When full-Heusler Ru2TiGe is calculated with HSE06, the calculated minimum direct band gap is 0.92 eV, the calculated band gap with SOC is 0.68 eV and the calculated direct band gap with SOC is 0.90 eV. When KPt3AlO8 (Cm, no. 8) is calculated with HSE06, the calculated minimum direct band gap is 3.09 eV, the calculated band gap with SOC is 3.01 eV and the calculated direct band gap with SOC is 3.15 eV. We ran HSE06 on Rb5SbO4F2 (Amm2, no. 38) and found that its calculated minimum direct band gap is 4.62 eV, its calculated band gap with SOC is 4.62 eV and its calculated direct band gap with SOC is 4.62 eV. When RbNaCu2F8 (I-4) is calculated with r²SCAN, the calculated minimum direct band gap is 1.62 eV. When HgCdSe2 (P3m1) is calculated with HSE06, the calculated minimum direct band gap is 0.58 eV, the calculated band gap with SOC is 0.46 eV and the calculated direct band gap with SOC is 0.46 eV. When PdIr2O6 (P321) is calculated with HSE06, the calculated minimum direct band gap is 1.11 eV. When LaCuNb2O7Cl (Pbam, no. 55) is calculated with HSE06, the calculated minimum direct band gap is 2.86 eV. We ran HSE06 on Ba2DyPaS6 (P2_1/c, no. 14) (remark: 4f levels left out) and found that its calculated minimum direct band gap is 3.18 eV, its calculated band gap with SOC is 2.91 eV and its calculated direct band gap with SOC is 2.95 eV.